When WC-type ruthenium monocarbide is calculated with r2SCAN+rVV10//rev-vdW-DF2 (remark: not checked against measurements; has imaginary modes), the harmonic free energy of formation at 200 °C is 0.537 eV/atom, the harmonic free energy of formation at 300 °C is 0.531 eV/atom and the harmonic free energy of formation at 400 °C is 0.523 eV/atom.
We ran rev-vdW-DF2 on rock salt titanium(IV) carbide (remark: not checked against measurements) and found that its harmonic free energy of formation at 200 °C is -0.930 eV/atom, its harmonic free energy of formation at 300 °C is -0.925 eV/atom and its harmonic free energy of formation at 400 °C is -0.920 eV/atom.
We ran optB88-vdW//rev-vdW-DF2 on rock-salt ScN (space group Fm-3m) (remark: not checked against measurements) and found that its harmonic free energy of formation at 200 °C (from solid Sc and N2 gas at 1 bar) is -1.928 eV/atom, its harmonic free energy of formation at 300 °C (from solid Sc and N2 gas at 1 bar) is -1.878 eV/atom and its harmonic free energy of formation at 400 °C (from solid Sc and N2 gas at 1 bar) is -1.829 eV/atom.
When PdAl2 (space group Fm-3m) is calculated with RPBE//rev-vdW-DF2 (remark: not checked against measurements; counts from a falsely ferromagnetic state of an element), the harmonic free energy of formation at 200 °C is -0.588 eV/atom, the harmonic free energy of formation at 300 °C is -0.586 eV/atom and the harmonic free energy of formation at 400 °C is -0.584 eV/atom.
When γ-copper monobromide (space group F-43m) is calculated with RPBE//rev-vdW-DF2 (remark: not checked against measurements), the harmonic free energy of formation at 200 °C (from solid Cu and Br2 gas at 1 bar) is -0.076 eV/atom, the harmonic free energy of formation at 300 °C (from solid Cu and Br2 gas at 1 bar) is -0.046 eV/atom and the harmonic free energy of formation at 400 °C (from solid Cu and Br2 gas at 1 bar) is -0.017 eV/atom.
We ran rev-vdW-DF2 on titanium(II) chloride (space group R3m) (remark: not checked against measurements) and found that its harmonic free energy of formation at 200 °C (from solid Ti and Cl2 gas at 1 bar) is -1.419 eV/atom, its harmonic free energy of formation at 300 °C (from solid Ti and Cl2 gas at 1 bar) is -1.359 eV/atom and its harmonic free energy of formation at 400 °C (from solid Ti and Cl2 gas at 1 bar) is -1.300 eV/atom.
When Nb3Si2 (space group P4/mbm) is calculated with RPBE//rev-vdW-DF2 (remark: not checked against measurements), the harmonic free energy of formation at 200 °C is -0.622 eV/atom, the harmonic free energy of formation at 300 °C is -0.617 eV/atom and the harmonic free energy of formation at 400 °C is -0.612 eV/atom.
We ran r2SCAN+rVV10//rev-vdW-DF2 on cementite-type Pd3Si (remark: not checked against measurements; counts from a falsely ferromagnetic state of an element) and found that its harmonic free energy of formation at 200 °C is -0.617 eV/atom, its harmonic free energy of formation at 300 °C is -0.619 eV/atom and its harmonic free energy of formation at 400 °C is -0.620 eV/atom.
We ran optB88-vdW//rev-vdW-DF2 on alpha-tungsten silicide (remark: not checked against measurements) and found that its harmonic free energy of formation at 200 °C is -0.172 eV/atom, its harmonic free energy of formation at 300 °C is -0.171 eV/atom and its harmonic free energy of formation at 400 °C is -0.169 eV/atom.
We ran r2SCAN+rVV10//rev-vdW-DF2 on Nb2P5 (space group Pnma) (remark: not checked against measurements) and found that its harmonic free energy of formation at 200 °C (from solid Nb and black phosphorus) is -0.639 eV/atom, its harmonic free energy of formation at 300 °C (from solid Nb and black phosphorus) is -0.634 eV/atom and its harmonic free energy of formation at 400 °C (from solid Nb and black phosphorus) is -0.629 eV/atom.
When CoF3 (space group R-3c) is calculated with optB88-vdW//rev-vdW-DF2 (remark: not checked against measurements; open d shells are described poorly without a U), the harmonic free energy of formation at 200 °C (from solid Co and F2 gas at 1 bar) is -1.612 eV/atom, the harmonic free energy of formation at 300 °C (from solid Co and F2 gas at 1 bar) is -1.546 eV/atom and the harmonic free energy of formation at 400 °C (from solid Co and F2 gas at 1 bar) is -1.481 eV/atom.
We ran optB88-vdW//rev-vdW-DF2 on gamma-Ir2Zn11 (remark: not checked against measurements) and found that its harmonic free energy of formation at 200 °C is -0.171 eV/atom, its harmonic free energy of formation at 300 °C is -0.168 eV/atom and its harmonic free energy of formation at 400 °C is -0.166 eV/atom.
When CoI2 (space group C2/m) is calculated with rev-vdW-DF2 (remark: not checked against measurements; open d shells are described poorly without a U), the harmonic free energy of formation at 200 °C (from solid Co and I2 gas at 1 bar) is -0.021 eV/atom, the harmonic free energy of formation at 300 °C (from solid Co and I2 gas at 1 bar) is 0.030 eV/atom and the harmonic free energy of formation at 400 °C (from solid Co and I2 gas at 1 bar) is 0.079 eV/atom.
We ran RPBE//rev-vdW-DF2 on beta-brass (CuZn) (space group Pm-3m) (remark: not checked against measurements; has imaginary modes) and found that its harmonic free energy of formation at 200 °C is -0.088 eV/atom, its harmonic free energy of formation at 300 °C is -0.088 eV/atom and its harmonic free energy of formation at 400 °C is -0.089 eV/atom.
When diruthenium phosphide (space group Pnma) is calculated with r2SCAN+rVV10//rev-vdW-DF2 (remark: not checked against measurements; has imaginary modes), the harmonic free energy of formation at 200 °C (from solid Ru and black phosphorus) is -0.456 eV/atom, the harmonic free energy of formation at 300 °C (from solid Ru and black phosphorus) is -0.457 eV/atom and the harmonic free energy of formation at 400 °C (from solid Ru and black phosphorus) is -0.459 eV/atom.
We ran RPBE//rev-vdW-DF2 on C54-titanium disilicide (remark: not checked against measurements) and found that its harmonic free energy of formation at 200 °C is -0.514 eV/atom, its harmonic free energy of formation at 300 °C is -0.512 eV/atom and its harmonic free energy of formation at 400 °C is -0.510 eV/atom.
When MoO2I2 (space group C2/c) is calculated with RPBE//rev-vdW-DF2 (remark: not checked against measurements; has imaginary modes; its phonons are doubtful), the harmonic free energy of formation at 200 °C (from solid Mo and O2 gas at 1 bar and I2 gas at 1 bar) is -0.707 eV/atom, the harmonic free energy of formation at 300 °C (from solid Mo and O2 gas at 1 bar and I2 gas at 1 bar) is -0.641 eV/atom and the harmonic free energy of formation at 400 °C (from solid Mo and O2 gas at 1 bar and I2 gas at 1 bar) is -0.576 eV/atom.
When ε-TiH2 (space group I4/mmm) is calculated with r2SCAN+rVV10//rev-vdW-DF2 (remark: not checked against measurements), the harmonic free energy of formation at 200 °C (from solid Ti and H2 gas at 1 bar) is -0.316 eV/atom, the harmonic free energy of formation at 300 °C (from solid Ti and H2 gas at 1 bar) is -0.266 eV/atom and the harmonic free energy of formation at 400 °C (from solid Ti and H2 gas at 1 bar) is -0.216 eV/atom.
When triclinic tungstia is calculated with RPBE//rev-vdW-DF2 (remark: not checked against measurements; has imaginary modes), the harmonic free energy of formation at 200 °C (from solid W and O2 gas at 1 bar) is -1.671 eV/atom, the harmonic free energy of formation at 300 °C (from solid W and O2 gas at 1 bar) is -1.605 eV/atom and the harmonic free energy of formation at 400 °C (from solid W and O2 gas at 1 bar) is -1.540 eV/atom.
When Zr2P (space group Cmmm) is calculated with rev-vdW-DF2 (remark: not checked against measurements), the harmonic free energy of formation at 200 °C (from solid Zr and black phosphorus) is -1.104 eV/atom, the harmonic free energy of formation at 300 °C (from solid Zr and black phosphorus) is -1.099 eV/atom and the harmonic free energy of formation at 400 °C (from solid Zr and black phosphorus) is -1.093 eV/atom.
When MoH (space group P63/mmc) is calculated with optB88-vdW//rev-vdW-DF2 (remark: not checked against measurements), the harmonic free energy of formation at 200 °C (from solid Mo and H2 gas at 1 bar) is 0.179 eV/atom, the harmonic free energy of formation at 300 °C (from solid Mo and H2 gas at 1 bar) is 0.212 eV/atom and the harmonic free energy of formation at 400 °C (from solid Mo and H2 gas at 1 bar) is 0.244 eV/atom.
When zirconium(IV) iodide (space group C2/c) is calculated with r2SCAN+rVV10//rev-vdW-DF2 (remark: not checked against measurements; has imaginary modes), the harmonic free energy of formation at 200 °C (from solid Zr and I2 gas at 1 bar) is -1.072 eV/atom, the harmonic free energy of formation at 300 °C (from solid Zr and I2 gas at 1 bar) is -1.012 eV/atom and the harmonic free energy of formation at 400 °C (from solid Zr and I2 gas at 1 bar) is -0.952 eV/atom.
We ran rev-vdW-DF2 on VO3 (space group C2/m) (remark: not checked against measurements; has imaginary modes; open d shells are described poorly without a U) and found that its harmonic free energy of formation at 200 °C (from solid V and O2 gas at 1 bar) is -1.747 eV/atom, its harmonic free energy of formation at 300 °C (from solid V and O2 gas at 1 bar) is -1.685 eV/atom and its harmonic free energy of formation at 400 °C (from solid V and O2 gas at 1 bar) is -1.623 eV/atom.
We ran rev-vdW-DF2 on Pt7Zn12 (space group Pbam) (remark: not checked against measurements) and found that its harmonic free energy of formation at 200 °C is -0.462 eV/atom, its harmonic free energy of formation at 300 °C is -0.459 eV/atom and its harmonic free energy of formation at 400 °C is -0.457 eV/atom.